With optB86b-vdW, we obtain for Rh2Co3SrP2 (Cm, no. 8) (remark: doubtful: it includes the strain energy of another functional's geometry) an energy of mixing from SrRh5P2 and SrCo5P2 in the Immm structure of 15.01 meV/atom.

With DFT (r2SCAN), we obtain for the (101) surface plane of RuCr2V3 (P4/mmm, no. 123) (5.5 Å thick layer) a mean distance to the nearest neighbour of 2.358 Å, a distance between the film's outermost nuclei of 4.224 Å and a shortest distance between two atoms of 2.333 Å.

Calculations on the (11-20) surface plane of AuLaSi (P-6m2, no. 187) (10.8 Å thick layer) with r²SCAN+D3(BJ) (remark: doubtful: it includes the strain energy of another functional's geometry) yield a surface energy of 1.52 J/m2.

With optB88-vdW, we obtain for the H_{i}^{0} defect in BiTl2ScS4 (P2/m, no. 10) (32-atom supercell, elemental reference states) (remark: doubtful: it includes the strain energy of another functional's geometry) a formation energy of 1.63 eV.